* Cd3SSe2 in R3: DFT-PBEsol hole conductivity effective mass (directional harmonic mean) 0.202 m_0
* Ca2WTeO8 in I-4: DFT-PBE (remark: doubtful) hole conductivity effective mass (directional harmonic mean) 3.032 m_0
* InPb2NbO6 in P4/mmm: DFT-PBE hole conductivity effective mass (directional harmonic mean) 0.676 m_0
* ScSi2TaO8 in I-4m2: DFT-PBEsol hole conductivity effective mass (directional harmonic mean) 2.463 m_0
* ordered W0.25Mo0.75O3 in Pm: DFT-PBE hole conductivity effective mass (directional harmonic mean) 1.767 m_0
* Mg3Cd3SeTe5 in P3m1, strained +4.5% in shear between [11-20] and [1-100]: PBEsol+D3(BJ) hole conductivity effective mass (directional harmonic mean) 0.276 m_0
* Au8O3S in P-42m, (001) biaxial strain, ε = +0.8%: DFT-PBEsol hole conductivity effective mass (directional harmonic mean) 0.255 m_0, ΔE vs. the undeformed cell 0.109 meV per atom, mean in-plane stress (negative in compression) 0.114 GPa
* cadmium metasilicate (CdSiO3) in C2/m: DFT-PBE (remark: doubtful) hole conductivity effective mass (directional harmonic mean) 2.314 m_0
* ordered In0.4Al0.6As in R3m, (0001) in-plane biaxial strain of +3%, no out-of-plane cell relaxation: DFT (LDA) hole conductivity effective mass (directional harmonic mean) 0.079 m_0, ΔE vs. the undeformed cell 20.68 meV per atom, mean in-plane stress (negative in compression) 4.359 GPa
* SnGe2O6 in C2: DFT-PBEsol (remark: doubtful) hole conductivity effective mass (directional harmonic mean) 5.309 m_0
* CuBiNb2O6 in Pmm2: DFT-PBEsol (remark: doubtful: the gap is so narrow that the bands may be inverted) hole conductivity effective mass (directional harmonic mean) 0.752 m_0
* Al2GaP2As in P3m1: DFT-PBE hole conductivity effective mass (directional harmonic mean) 0.211 m_0
* delafossite LuAgO2 in R-3m: DFT-PBE hole conductivity effective mass (directional harmonic mean) 0.808 m_0
* GeHf2O6 in C2: DFT-PBEsol (remark: doubtful) hole conductivity effective mass (directional harmonic mean) 4.149 m_0
* YLu2AlN4 in R3m: r²SCAN+SOC hole conductivity effective mass (directional harmonic mean) 0.398 m_0
* ordered GaP0.4As0.6 in I-4m2, (001) in-plane biaxial strain of -2.4%, no out-of-plane cell relaxation: DFT-PBE hole conductivity effective mass (directional harmonic mean) 0.124 m_0, ΔE vs. the undeformed cell 13.31 meV per atom, mean in-plane stress (negative in compression) -4.130 GPa
* AgMnAsS3 in Cc: DFT-PBE (remark: not the ground state; doubtful) hole conductivity effective mass (directional harmonic mean) 0.751 m_0
* ordered Mg0.5Cd0.5Se0.75Te0.25 in Cm: DFT-PBE (remark: doubtful) hole conductivity effective mass (directional harmonic mean) 0.351 m_0
* ordered Si0.5Ge0.5 in P3m1: GFN1-xTB (tight binding) hole conductivity effective mass (directional harmonic mean) 0.150 m_0
* Se3Cl2 in P21/c, +2.4% uniaxial strain along [100], other dimensions held: r²SCAN+D3(BJ) (remark: doubtful) hole conductivity effective mass (directional harmonic mean) 1.734 m_0
* In2SeS, sheet, +1% biaxial strain in its plane: DFT-PBE hole conductivity effective mass (directional harmonic mean) 3.756 m_0
* Hf3SSe5 in P3m1: DFT (LDA) (remark: doubtful: the gap is so narrow that the bands may be inverted) hole conductivity effective mass (directional harmonic mean) 0.243 m_0
* BaSnHf2O6 in P4/mmm: DFT-r2SCAN hole conductivity effective mass (directional harmonic mean) 0.540 m_0
* SnWO5 in Pmc2_1: DFT-PBEsol (remark: doubtful) hole conductivity effective mass (directional harmonic mean) 3.617 m_0